Simulation summary

hybrid DFT (HSE06) predicts that the (100) surface of ZrIrSi in Pnma (13.0 Å film) (remark: doubtful: it includes the strain energy of another functional's geometry) has an E_surf of 2.7 J/m².

DFT (PBEsol) predicts that a (001)-oriented rutile vanadium dioxide surface (5.6 Å film) has an E_surf of 1.2 J/m².

DFT (r2SCAN) gives Nb5Te4 in I4/m an a of 10.37 Å and a unit-cell edge length c of 3.720 Å. In the lab, Nb5Te4 (I4/m) shows a = 10.231, c = 3.719 Å (Ti5Te4 type).

DFT (r2SCAN) gives a (111)-oriented Ni6Zn2C surface in Fm-3m (4.2 Å film) a mean NN distance of 2.003 Å, a film thickness measured between the outermost atomic centers of 2.297 Å and a shortest interatomic distance of 1.844 Å.

DFT (r2SCAN) gives Co2RuNiCu3 in Fmm2 an a of 3.612 Å, a unit cell dimension b of 3.614 Å, a unit-cell edge length c of 24.83 Å, a crystallographic density D_x of 9.596 g/cm^3, a mean NN distance of 2.492 Å and an average bond length from Ni to its 12 closest atoms of 2.496 Å.

DFT (r2SCAN) gives a (010)-oriented lanthanum niobate surface in P2/c (11.3 Å film) an electron affinity of 3.0 eV.

HISS predicts that Ta7Ir6 in R-3m has a mean density of states in a window of roughly ±0.4 eV centred on E_F of 0.615 states/eV per atom.

DFT (PBEsol) predicts that Cr substituting for Mn in Cu2Sb-type MnAlGe in P4/nmm (1 in 8) has an energy of substitution of 0.3 eV.

DFT (PBEsol) gives a (010)-oriented Ti5Ge surface in Cmmm (12.7 Å film) a work function φ of 4.6 eV.

MACE-MPA-0 (machine-learned potential) gives Hg substituting for Zn in Y4ZnSe3 in Pm-3m (1 in 4) an energy of substitution of -0.1 eV.

DFT (r2SCAN) gives a neutral Ag-on-Au antisite in HfAuAg in P4/nmm (24-atom cell) an average displacement of first-nearest-neighbor atoms away from the defect site of 0.004 Å and a maximum host-atom displacement of 0.019 Å.

rVV10 gives ordered SnS1.75Te0.25 in Pm a mean density of states in a window of roughly ±0.4 eV centred on E_F of 0.158 states/eV per atom.

DFT (r2SCAN) predicts that a (100)-oriented TlHBr2 surface in I4/mcm (11.0 Å film) has a calculated smallest direct gap of 2.980 eV.

rev-vdW-DF2 gives a (010)-oriented Mg2Pt3Pd8 surface in P-1 (5.9 Å film) a mean density of states in a window of roughly ±0.2 eV centred on E_F of 1.331 states/eV per atom.

hybrid DFT (HSE06) gives LaNiSiN in P4/nmm a calculated E_gap of 0.0 eV.

HSE12s gives a free-standing 2D crystal of LaBrI2 in Cmcm (2 layers) a calculated E_gap of 3.4 eV.

DFT (PBEsol) gives an antimony dopant on an iridium site in A15 V3Ir in Pm-3n (1 in 8) a mean density of states in a window of roughly ±0.4 eV centred on E_F of 0.885 states/eV per atom.

DFT (LDA) predicts that the (11-20) surface of UAuSn in P63/mmc (10.0 Å film) has a work function φ of 4.2 eV.

DFT (PBEsol) gives In4GaNAs4 in I-4 a formation energy from the elements of -0.1 eV per atom.

hybrid DFT (HSE06) predicts that RuIr5Ga4 in P4/mmm has a calculated E_gap of 0.0 eV.

hybrid DFT (HSE06) gives a tantalum dopant on a tungsten site in LuWO4 in P2/c (1 in 4) a mean density of states in a window of roughly ±0.4 eV centred on E_F of 0.170 states/eV per atom.

DFT (r2SCAN) gives Pt4CuGa in C2/m a mean density of states in a window of roughly ±0.2 eV centred on E_F of 0.445 states/eV per atom.

DFT (PBEsol) predicts that a (010)-oriented ordered InP0.5Sb0.5 surface in P21/m (11.0 Å film) has a mean density of states in a window of roughly ±0.2 eV centred on E_F of 0.407 states/eV per atom.

hybrid DFT (HSE06) gives Sc2BiSbO8 in Immm a formation energy from the elements of -2.2 eV per atom.

PET-OMAD-S (machine-learned potential) gives Sc4HfRu in P4/mmm a volume of 21 Å3/atom.

r2SCAN+SOC gives Lu substituting for La in LaCo4B4 in P42/n (1 in 4) (remark: doubtful: it includes the strain energy of another functional's geometry) an energy of substitution of -0.7 eV.

DFT (r2SCAN) predicts that the (100) surface of Nb6PtGa in I4/mmm (9.5 Å film) (remark: doubtful) has a mean density of states in a window of roughly ±0.2 eV centred on E_F of 1.063 states/eV per atom.

rev-vdW-DF2 gives a neutral phosphorus vacancy defect (site 3 of 4) in ordered AlP0.8Sb0.2 in Cm (30-atom cell, from the pure elements) (remark: doubtful: it includes the strain energy of another functional's geometry) an energy of formation of 4.2 eV.

r2SCAN+SOC gives a lead dopant on an antimony site in Hf6IrSb2 in P31m (1 in 6) a mean density of states in a window of roughly ±0.4 eV centred on E_F of 0.625 states/eV per atom.

r2SCAN+SOC predicts that Y substituting for Hf (site 2 of 3) in Hf3TaAl2C2 in P3m1 (1 in 12) has a mean density of states in a window of roughly ±0.4 eV centred on E_F of 0.331 states/eV per atom.

HSE06+D3 gives a sheet of Sn2SSe3 in Cm (2 layers) a calculated E_gap of 1.5 eV.

hybrid DFT (HSE06) predicts that InGa2AlAs4 in Pmm2 has a calculated maximum gap around the Fermi energy of 1.213 eV and a calculated energy gap between occupied and unoccupied states of 1.213 eV.